formula	space group	case	method	result
Ag1 Mg1 O4 V1	Pnma, orthorhombic	-	r2SCAN meta-GGA	field gradient Vzz (V) -2.91 ×10²¹ V/m²; field gradient's asymmetry (V) 0.86; quadrupole coupling size (V) 3.66 MHz; highest NQR line (V) 0.721 MHz
C8H9NO4S	P-1	-	r2SCAN+rVV10	electron mass (along a) 2.1 m_e; electron mass (at 8° from [01−1]) 23 m_e
nickel hexafluorosilicate	R-3, rhombohedral	-	r2SCAN+U	electrons per atom (filled shells, Ni 3d) 8.1; band centre from the valence band top (filled shells, Ni 3d) -1.48 eV; electrons per atom (filled shells, Si 3p) 0.6; band centre from the valence band top (filled shells, Si 3p) -5.40 eV; electrons per atom (filled shells, F 2p) 5.7; band centre from the valence band top (filled shells, F 2p) -3.13 eV
K1 O9 S2 V1	P212121, orthorhombic	-	r2SCAN meta-GGA	energy of formation -1.9 eV/atom
Al1 La3 Ni8	R3m, rhombohedral	-	r2SCAN meta-GGA	mean Bader basin volume (La) 19.1 Å³; mean Bader basin volume (Ni) 14.1 Å³; mean Bader basin volume (Al) 13.3 Å³
Al1 Hf1 Mn4	F-43m, cubic	-	r2SCAN meta-GGA	states at the Fermi level 0.60 per eV per atom
Cl3 Ga1 H6 N2	C2/m, monoclinic	-	r2SCAN with spin–orbit coupling	valence spin splitting 0.00 meV; valence spin splitting coefficient α 0.00 eV Å; conduction spin splitting 0.00 meV; conduction spin splitting coefficient α 0.00 eV Å
Cu1 Ti2 Zn1	Fm-3m, cubic	-	r2SCAN meta-GGA	nearest neighbours (Ti–Cu) 2.69 Å; nearest neighbours (Ti–Zn) 2.69 Å
Mg2AsN3	Cmc21	-	HSE06 hybrid DFT	computed least direct gap 4.22 eV; computed band gap with spin-orbit coupling 4.10 eV
Cd2 Cl9 Mg1 Rb3	P-3m1, trigonal	-	r2SCAN+rVV10	mean Bader charge (Rb) 0.89 e; mean Bader charge (Mg) 1.74 e; mean Bader charge (Cd) 1.25 e; mean Bader charge (Cl) -0.77 e
In1 Ni4 Sb1	Cmcm, orthorhombic	121Sb Mössbauer effect	r2SCAN meta-GGA	isomer shift against InSb (Sb) 2.40 mm/s; quadrupole coupling (Sb) -2.75 mm/s; field gradient Vzz (Sb) 6.28 ×10²¹ V/m²; field gradient's asymmetry (Sb) 0.59
C18H12Cl2MnN6	P-1, triclinic	-	r2SCAN+rVV10	electrons per atom (filled shells, Mn 3d) 5.2; band centre from the valence band top (filled shells, Mn 3d) -1.99 eV; electrons per atom (filled shells, C 2p) 2.5; band centre from the valence band top (filled shells, C 2p) -5.94 eV; electrons per atom (filled shells, N 2p) 3.4; band centre from the valence band top (filled shells, N 2p) -4.94 eV
Ba1 Fe1 H8 Mn2	P-3, trigonal	-	r2SCAN meta-GGA	mean Bader basin volume (Ba) 26.2 Å³; mean Bader basin volume (Mn) 11.2 Å³; mean Bader basin volume (Fe) 10.2 Å³; mean Bader basin volume (H) 7.7 Å³
K4Sn3Se8	Ccce	-	r2SCAN+rVV10	mean Bader charge (K) 0.81 e; mean Bader charge (Sn) 1.27 e; mean Bader charge (Se) -0.88 e
AgPdBr5	C2/c	-	r2SCAN+rVV10	volume 27 Å³/atom
La1 Mg3 Pt3 Y2	Amm2, orthorhombic	-	r2SCAN meta-GGA	states at the Fermi level per eV per atom of its element (La 5d) 1.26; states at the Fermi level per eV per atom of its element (La 4f) 0.14; states at the Fermi level per eV per atom of its element (Y 4d) 1.13; states at the Fermi level per eV per atom of its element (Pt 5d) 0.15
Al8 Cu4 Yb1	I4/mmm, tetragonal	-	r2SCAN meta-GGA	interband ε2 (3 eV) 21; interband ε2 (5 eV) 6.1
Ca1 Fe1 Mg14 O16	P4/mmm, tetragonal	-	r2SCAN+U	electron density of states mass 12 m_e; effective density of conduction states at 300 K 9.9e+20 per cm³; distance to the next conduction band of its spin 0.00 eV; hole density of states mass 23 m_e; effective density of valence states at 300 K 2.8e+21 per cm³; distance to the next valence band of its spin 0.84 eV
Hf3 Se8 V1	R-3m, rhombohedral	-	r2SCAN+rVV10	resistivity times mean free path along worst axis 954 ×10⁻¹⁶ Ω m²; spin polarisation of current 26 %
Cd1 Cs1 La1 Te3	Cmcm, orthorhombic	-	r2SCAN+rVV10	elastic constant (C44) 4.9 GPa; elastic constant (C55) 16.3 GPa; elastic constant (C66) 14.8 GPa
AlTi4N2S	P-6m2	-	r2SCAN meta-GGA	energy of formation -1.5 eV/atom
Co1 Ta1 Ti4	Cmmm, orthorhombic	-	r2SCAN meta-GGA	states at Fermi level with spin-orbit coupling 1.01 per eV per atom; cohesive energy with spin-orbit coupling 5.17 eV/atom
Au1 In2 O8 Pu1	C2/m, monoclinic	-	r2SCAN meta-GGA	sizes of spin moments (with spin-orbit coupling, Pu) 0.94 μB
Sr2MnN2	C2/m	-	r2SCAN meta-GGA	elastic constant (C11) 124 GPa; elastic constant (C12) 39.1 GPa; elastic constant (C13) 35.4 GPa; elastic constant (C22) 153 GPa; elastic constant (C23) 36.9 GPa; elastic constant (C33) 108 GPa
Cr1 Se3 V1	P21/m, monoclinic	-	r2SCAN shifted to the HSE06 gap	refractive index at long wavelengths 3.57; electronic permittivity 12.7; refractive index at 589 nm 3.68; birefringence at long wavelengths 0.263; birefringence at 589 nm 0.856; onset of direct absorption at 1 per μm 1.03 eV
Zr5Pb3	P63/mcm	-	r2SCAN meta-GGA	mean Bader charge (Zr) 1.03 e; mean Bader charge (Pb) -1.72 e
MoH5C9O3F3	P1, triclinic	-	r2SCAN with spin–orbit coupling	r2SCAN gap with the coupling 3.29 eV
VCo5Ni6	Immm	-	r2SCAN meta-GGA	mean Bader charge (V) 1.12 e; mean Bader charge (Co) 0.08 e; mean Bader charge (Ni) -0.25 e
Ca1 Cs1 In1 S3	Cmcm, orthorhombic	-	r2SCAN+rVV10 shifted to the HSE06 gap	refractive index at long wavelengths 2.07; electronic permittivity 4.27; refractive index at 589 nm 2.15; birefringence at long wavelengths 0.074; birefringence at 589 nm 0.085; Abbe number 17
Ba1 O14 P4 Sc2	P-1, triclinic	-	r2SCAN meta-GGA	r2SCAN gap without the coupling 5.67 eV
Cu3 Rh4	I4/mmm, tetragonal	-	r2SCAN meta-GGA	volume 13 Å³/atom
Ag1 Mg1 Si2 Sr1	I-4m2, tetragonal	-	r2SCAN meta-GGA	field gradient Vzz (Sr) 2.29 ×10²¹ V/m²; field gradient's asymmetry (Sr) 0.00; quadrupole coupling size (Sr) 16.9 MHz; highest NQR line (Sr) 2.81 MHz; field gradient Vzz (Mg) -0.87 ×10²¹ V/m²; field gradient's asymmetry (Mg) 0.00